First-principles data

Compound, Symmetry, System, Method, Result, lab value
ScYO₃, No. 161, -, DFT-r2SCAN, lattice constant a 5.571 Å; lattice constant c 14.41 Å, -
spinel ZnIn2O4, Fd-3m, -, DFT-PBEsol, lattice constant a 8.917 Å, -
TiOHCl, No. 25, "sulfur incorporated on the chlorine sublattice, doped with 25% sulfur", DFT-PBE, lattice constant a 3.064 Å; lattice constant b 3.060 Å; lattice constant c 5.482 Å; mean distance from the doped site to its 4 nearest neighbours 2.307 Å; change in volume per atom -0.968 %, -
Li2ZnSi3, P3m1, -, DFT-PBE, lattice constant a 4.072 Å; lattice constant c 6.573 Å; density 2.877 g/cm³; mean distance to the nearest neighbour 2.504 Å; shortest distance between two atoms 2.441 Å, -
Al2PAs, P3m1, -, DFT-PBE, lattice constant a 3.968 Å; lattice constant c 13.04 Å, -
Cd₅STe₄, No. 160, "antimony incorporated on the tellurium sublattice (site 1 of 4), doped with 8.33% antimony", DFT (LDA), lattice constant a 4.435 Å; lattice constant c 54.72 Å; mean distance from the doped site to its 4 nearest neighbours 2.703 Å; change in volume per atom -0.372 %, -
Y₂PCl₃, No. 123, "silicon incorporated on the phosphorus sublattice, substituted fraction x = 1/4", DFT-PBEsol, lattice constant a 5.511 Å; lattice constant c 5.214 Å; mean distance from the doped site to its 4 nearest neighbours 2.866 Å; change in volume per atom 1.127 %, -
zircon-type LuAsO₄, -, "phosphorus incorporated on the arsenic sublattice, substituted fraction x = 1/8", DFT-PBEsol, lattice constant a 6.937 Å; lattice constant c 6.187 Å; mean distance from the doped site to its 4 nearest neighbours 1.555 Å; change in volume per atom -1.120 %, -
In₄AlSb₅, No. 44, -, DFT-PBEsol, lattice constant a 4.572 Å; lattice constant b 22.80 Å; lattice constant c 6.431 Å; density 5.426 g/cm³; mean distance to the nearest neighbour 2.761 Å; shortest distance between two atoms 2.673 Å, -
InAlAsSb, No. 25, -, DFT-PBE, lattice constant a 4.351 Å; lattice constant b 4.398 Å; lattice constant c 6.199 Å, -
fct FePt, -, "gold incorporated on the platinum sublattice, 6.25% Au doping, +1.6% biaxial strain in the (001) plane", DFT-PBE, lattice constant a 2.767 Å; lattice constant c 3.721 Å; mean distance from the doped site to its 12 nearest neighbours 2.748 Å; change in volume per atom 0.347 %, -
RbAg₄In₆, No. 187, -, DFT-r2SCAN, lattice constant a 8.206 Å; lattice constant c 4.581 Å, -
wurtzite InP, -, "germanium incorporated on the phosphorus sublattice, doped with 25% germanium", DFT-PBE, lattice constant a 4.197 Å; lattice constant c 7.156 Å; mean distance from the doped site to its 4 nearest neighbours 2.712 Å; change in volume per atom 3.247 %, -
Th2Zn, I4/mcm, -, DFT-r2SCAN, lattice constant a 7.656 Å; lattice constant c 5.509 Å, "a = 7.6, c = 5.64 Å (CuAl2 type (C16), X-ray powder diffraction)"
CoNiSi2, -, "(010) film, about 12 Å thick (on the ordered crystal's own axes)", DFT-PBEsol, lattice constant a 3.094 Å; lattice constant b 5.202 Å; mean distance to the nearest neighbour 2.233 Å; height between the outermost atoms 10.54 Å, -
GaAlSb₂, No. 160, -, DFT-PBE, lattice constant a 4.402 Å; lattice constant c 21.56 Å, -